DFT results

| formula | space group | system | theory | result |
|---|---|---|---|---|
| L12 Pt3Pd | - | strained +1.2% in shear between [110] and [001] | PBE | average nearest-neighbor distance ⟨d_NN⟩ 2.786 Å; shortest Pt–neighbor distance in the first coordination shell 2.786 Å; longest Pt–X distance (X = first-shell neighbor) 2.810 Å |
| silicon(IV) bromide (SiBr4) | #215 | - | r2SCAN+D3(BJ) | calculated direct band gap 4.112 eV |